According to PBEsol on HSE06 geometries, Zr incorporated on the Hf sublattice complexed with Si incorporated on the Hf sublattice in orthorhombic HfO2 in Pca2_1 (charge +1, spin 1/2, about C1 symmetry, nucleus: Hf with 7 O at 2.05 to 2.32 Å, 3.54 Å from the atom with the most spin) (remark: the electron may be partly the host's own; the isotropic part lacks core polarization) has a ¹⁷⁷Hf isotropic hyperfine parameter a_iso of -5.70 MHz and a dipolar ¹⁷⁷Hf hyperfine coupling constant T (A∥ = a_iso + 2T) of 0.16 MHz.